DFT results

crystal	system	method	net atomic charge of titanium in the Hirshfeld scheme [e]	net atomic charge of hydrogen in the Hirshfeld scheme [e]	net atomic charge of fluorine in the Hirshfeld scheme [e]	Hirshfeld spin density on Ti	Hirshfeld spin density on H	Hirshfeld spin density on F
gaseous TiHF⁺	doublet, cation of: fluorohydridotitanium	ωB97X-D3(BJ)	1.22	-0.08	-0.14	1.02	-0.01	-0.01